Simulation summary

Formula, Symmetry, Case, Method, Phonon MFP at 50% of cumulative κ_L at 300 K from the Boltzmann transport equation with r2SCAN [nm]
LiCaAs, Pnma, temperature: 300, r2SCAN, 24.0